{"formula": "Na2Fe2Al2Mo3O16", "sg": "R3m", "xc": "r²SCAN+U", "computed band gap [eV]": 1.75}
{"formula": "MgCN2", "sg": "C2/m", "xc": "DD-RSH-CAM", "computed band gap [eV]": 6.25}